First-principles data

Calculations on hexagonal Sn3BeZr5 (space group #193) with PBEsol, quasi-harmonic to first order yield an average linear thermal expansion coefficient at 300 K (PBEsol) of 8.5 10⁻⁶/K, a PBEsol mean coefficient of linear thermal expansion (CLTE) between 300 and 1000 K of 9.0 10⁻⁶/K, a thermodynamic Gruneisen parameter γth from PBEsol at T = 300 K of 1.55 and a (∂P/∂T)_V at 300 K from PBEsol of 3.00 MPa/K.
With PBEsol, quasi-harmonic to first order, we obtain for TbNi2Ge2 (space group I4/mmm) an average linear thermal expansion coefficient at 300 K (PBEsol) of 11.6 10⁻⁶/K, a PBEsol mean coefficient of linear thermal expansion (CLTE) between 300 and 1000 K of 12.2 10⁻⁶/K, a thermodynamic Gruneisen parameter γth from PBEsol at T = 300 K of 1.80 and a (∂P/∂T)_V at 300 K from PBEsol of 4.54 MPa/K.
Calculations on orthorhombic Sc2BN (space group #63) with PBEsol, quasi-harmonic to first order yield an average linear thermal expansion coefficient at 300 K (PBEsol) of 7.3 10⁻⁶/K, a PBEsol mean coefficient of linear thermal expansion (CLTE) between 300 and 1000 K of 8.8 10⁻⁶/K and a thermodynamic Gruneisen parameter γth from PBEsol at T = 300 K of 1.35.
Calculations on orthorhombic TiP2OS6 (space group #43) with PBEsol, quasi-harmonic to first order yield an average linear thermal expansion coefficient at 300 K (PBEsol) of 27.4 10⁻⁶/K, a thermodynamic Gruneisen parameter γth from PBEsol at T = 300 K of 0.31 and a (∂P/∂T)_V at 300 K from PBEsol of 0.35 MPa/K.
Calculations on hexagonal Ho2CBi (space group #194) with PBEsol, quasi-harmonic to first order yield an average linear thermal expansion coefficient at 300 K (PBEsol) of 13.8 10⁻⁶/K, a PBEsol mean coefficient of linear thermal expansion (CLTE) between 300 and 1000 K of 14.4 10⁻⁶/K, a thermodynamic Gruneisen parameter γth from PBEsol at T = 300 K of 2.04 and a (∂P/∂T)_V at 300 K from PBEsol of 3.59 MPa/K.
With PBEsol, quasi-harmonic to first order, we obtain for TiAl3-type Ga3Nb an average linear thermal expansion coefficient at 300 K (PBEsol) of 11.3 10⁻⁶/K, a PBEsol mean coefficient of linear thermal expansion (CLTE) between 300 and 1000 K of 11.8 10⁻⁶/K, a thermodynamic Gruneisen parameter γth from PBEsol at T = 300 K of 1.80 and a (∂P/∂T)_V at 300 K from PBEsol of 4.56 MPa/K.
With PBEsol, quasi-harmonic to first order, we obtain for Ho2AlGe2 (space group Immm) an average linear thermal expansion coefficient at 300 K (PBEsol) of 12.2 10⁻⁶/K, a PBEsol mean coefficient of linear thermal expansion (CLTE) between 300 and 1000 K of 12.7 10⁻⁶/K, a thermodynamic Gruneisen parameter γth from PBEsol at T = 300 K of 1.64 and a (∂P/∂T)_V at 300 K from PBEsol of 3.20 MPa/K.
With PBEsol, quasi-harmonic to first order, we obtain for cubic InTcHo2 (space group #225) an average linear thermal expansion coefficient at 300 K (PBEsol) of 9.6 10⁻⁶/K, a PBEsol mean coefficient of linear thermal expansion (CLTE) between 300 and 1000 K of 9.9 10⁻⁶/K, a thermodynamic Gruneisen parameter γth from PBEsol at T = 300 K of 1.45 and a (∂P/∂T)_V at 300 K from PBEsol of 2.74 MPa/K.
With PBEsol, quasi-harmonic to first order, we obtain for hexagonal PdLaSb (space group #186) an average linear thermal expansion coefficient at 300 K (PBEsol) of 10.3 10⁻⁶/K, a PBEsol mean coefficient of linear thermal expansion (CLTE) between 300 and 1000 K of 10.7 10⁻⁶/K, a thermodynamic Gruneisen parameter γth from PBEsol at T = 300 K of 1.45 and a (∂P/∂T)_V at 300 K from PBEsol of 2.41 MPa/K.
Calculations on cubic InMgLi2 (space group #225) with PBEsol, quasi-harmonic to first order yield an average linear thermal expansion coefficient at 300 K (PBEsol) of 34.3 10⁻⁶/K, a thermodynamic Gruneisen parameter γth from PBEsol at T = 300 K of 1.56 and a (∂P/∂T)_V at 300 K from PBEsol of 3.16 MPa/K.
Calculations on orthorhombic AlMoSi (space group #43) with PBEsol, quasi-harmonic to first order yield an average linear thermal expansion coefficient at 300 K (PBEsol) of 7.3 10⁻⁶/K, a PBEsol mean coefficient of linear thermal expansion (CLTE) between 300 and 1000 K of 8.2 10⁻⁶/K, a thermodynamic Gruneisen parameter γth from PBEsol at T = 300 K of 1.55 and a (∂P/∂T)_V at 300 K from PBEsol of 3.99 MPa/K. As measured, AlMoSi (TaSi2 type, P6222) has a linear thermal expansion coefficient of 10.8 10⁻⁶/K (along c, mean up to 800 C, X-ray lattice parameters).
Calculations on Zr5Sb3As (space group P63/mcm) with PBEsol, quasi-harmonic to first order yield an average linear thermal expansion coefficient at 300 K (PBEsol) of 10.4 10⁻⁶/K, a PBEsol mean coefficient of linear thermal expansion (CLTE) between 300 and 1000 K of 10.9 10⁻⁶/K, a thermodynamic Gruneisen parameter γth from PBEsol at T = 300 K of 1.95 and a (∂P/∂T)_V at 300 K from PBEsol of 3.78 MPa/K.